Calculated properties

1. gas-phase dissociative ionization e⁻ + SiCl3(OiPr) → SiCl2(OiPr) + Cl⁺ + 2 e⁻: ωB97M-V//ωB97X-D3(BJ) (remark: not checked against measurements) reaction threshold energy from thermochemistry at 0 K 17.89 eV
2. amorphous oxide with a metal composition of In:Ga:Zn = 4:2:3, H atom (neighbours Ga at 1.58 Å (which has 3 O), Zn at 1.96 Å (3 O); nearest O at 2.59 and 2.81 Å) at an O vacancy holding one H (charge +1; as H on metal; the missing O was bonded to 1 In, 1 Ga and 2 Zn; nearest metals Ga at 1.7 Å, Zn at 2.1 Å, In at 2.5 Å, Zn at 2.8 Å and Zn at 3.5 Å): r2SCAN (remark: such values missed their lab check, which had only other elements; a learned potential made the glass) ²H quadrupole coupling C_Q (eQV_zz/h) 0.073 MHz, electric-field-gradient (EFG) asymmetry η 0.26
3. Ru self-adatom on Ru(0001) with 25 at.% Ir in the outermost layer: r²SCAN+rVV10 (remark: not checked against measurements; functionals disagree on its spin; the added element's arrangement is assumed) adatom migration barrier for hopping in the most favorable direction 0.365 eV
4. amorphous Si3N4 with 4.3 NH2 and 4.3 NH per 100 Å² of surface, benzenethiol adsorbed, 1.16 nm² surface unit cell, gas-phase pressure of 10 Pa: transition-state theory on rev-vdW-DF2//r²SCAN+rVV10 (remark: not checked against measurements; one patch of a glass that a learned potential made; the slab has a lower form) base-10 logarithm of the equilibrium fractional coverage of the intact adsorbate at 250 °C, without reactions -6.7
5. gas-phase reaction SiMe(OMe)3 + NH3 → Si(NH2)(OMe)3 + CH4: transition-state theory on ωB97M(2)//PBE0-D3(BJ) (remark: not checked against measurements; the barrier from the reactants' complex may be much higher) log10(k_obs/s⁻¹) under pseudo-first-order conditions, 100 Pa co-reactant, 200 °C -22.4, log10(k_obs/s⁻¹) under pseudo-first-order conditions, 100 Pa co-reactant, 300 °C -18.1, log10(k_obs/s⁻¹) under pseudo-first-order conditions, 100 Pa co-reactant, 400 °C -15.1
6. bare (-111) surface of the monoclinic polymorph of HfO2, ordered monolayer of the thiol C11H24S (R-SH → RS* + H*, R = undecyl, H* on a surface anion), Γ = 4.58 molecules nm⁻², 2/cell: r²SCAN+rVV10 on rev-vdW-DF2 geometries (remark: not checked against measurements; protons moved, so the layer isn't quite the equation's product) per-molecule reaction energy ΔEr (from the uncoated surface and gaseous reactant, ΔEr < 0 favorable) -2.18 eV
7. sublimation 1/2 Al2(C7H8NO)2(Me)4(s) → AlC9H14NO(g) (C7H8NO has SMILES CC([O-])c1ccccn1), molecular crystal, space group P2/c, Z = 2 in the primitive cell, hypothetical structure based on the Ga analogue: r²SCAN+rVV10//rev-vdW-DF2 (remark: the same calculation in rev-vdW-DF2 missed its lab check on differences between like compounds) ΔE_sub (static, no vibrations) 155.7 kJ/mol, molar enthalpy of sublimation at T = 298 K, taken as the electronic sublimation energy minus 2RT 150.8 kJ/mol
8. moncheite (platinum ditelluride), r2SCAN-optimized geometry: r2SCAN (remark: without dispersion, so weakly bound layers or chains may lie too far apart) Sharvin conductance per unit area through the (0001) plane 0.331 ×10¹⁵ S/m², Sharvin conductance per unit area through the (10-10) plane 0.306 ×10¹⁵ S/m², Sharvin conductance per unit area through the (11-20) plane 0.310 ×10¹⁵ S/m², Sharvin conductance per unit area through the (10-11) plane 0.311 ×10¹⁵ S/m²
9. inward diffusion of H at the Si-terminated C54-TiSi2(111) surface, axes a < b < c, the most weakly bound atom of an adsorbed layer of 10.3 H atoms/nm² (7 per cell), with the others left on the surface, from its most stable site up to 2.15 Å deep to that 2.15 to 4.3 Å deep, no tunneling: BEEF-vdW + harmonic transition-state theory on rescaled rev-vdW-DF2 geometries and vibrations (remark: not checked against measurements; the clean surface is partly reconstructed; the shallow and deep sites lie at nearly one depth; the layer reconstructs the surface, and other reconstructions may be lower) common logarithm of the first-order rate constant (s⁻¹) at 200 °C 12.5, common logarithm of the first-order rate constant (s⁻¹) at 300 °C 12.6, common logarithm of the first-order rate constant (s⁻¹) at 400 °C 12.7
10. reaction Mo((CH3)3CN)2(N(CH3)2)2(NH)* → Mo((CH3)3CN)2(HN(CH3)2)(N(CH3)2)N* on Mo/N-terminated β-Mo2N(001): rev-vdW-DF2 (remark: this method missed its lab check; further bonds break past the saddle) intrinsic activation energy of the surface step, from the adsorbed reactant 0.89 eV
11. WCl5 + CH3CH(CH3)OH → W(CH3CH(CH3)O)Cl4 + HCl (protonolysis, gas phase): r²SCAN-D4//ωB97X-D3(BJ) (remark: the same calculation in ωB97M-V missed its lab check on transition metals' reaction enthalpies; strong spin-orbit coupling is left out) heat of reaction ΔH at 298 K -52.3 kJ/mol
12. rearranged surface-fluorinated m-ZrO2(-111) slab bearing F, with a further 2 F substituted for each of 4.5 O atoms per nm², removal of one surface atom as ZrF4(g), A = 1.33 nm² per surface cell: RPBE//r²SCAN+rVV10 (remark: not checked against measurements; a rebuilt layer, which a real surface needn't reach; an upper bound) E_removal (easiest site found, any ligands from the surface) -0.05 eV
13. Al-doped rutile TiO2 with 1 Al replacing Ti and 1 interstitial H per 8 formula units, (110) film with in-plane lattice fixed to MoO2, most favorable arrangement found, P1 symmetry, a ≤ b in the ideal rutile frame: PBEsol (remark: the same calculation in r2SCAN+rVV10 missed its lab check; r2SCAN+rVV10 missed a lab check of how strain shifts anatase's soft mode; undoped rutile TiO2 comes out much too soft) soft-mode wavenumber along a 155 1/cm, soft-mode frequency (E ∥ b) 169 1/cm, soft-mode frequency (E ∥ c) 127 1/cm, soft-mode share of the a-axis lattice permittivity 0.13, proportion of the ionic dielectric response along b arising from the soft phonon 0.26, soft-mode fraction of the ionic dielectric tensor component ε_ion,cc 0.20
14. the Σ3 (112)[1-10] symmetric tilt grain boundary in CsCl-type RuAl: PBEsol (remark: not checked against measurements) work of separation, W_sep 5.12 J/m2
15. isolated neutral He–Y atom pair, most stable electronic state found, E = 0 for the dissociated atoms: scalar-relativistic r²SCAN (remark: not checked against measurements) interaction energy at a separation of 3.5 Å 0.046 eV
16. tetragonal lead titanate, Mg_{Ti} center: DD-RSH-CAM (remark: may be too deep) full width at half maximum of the emission band at 300 K for electron capture at charge -1 0.61 eV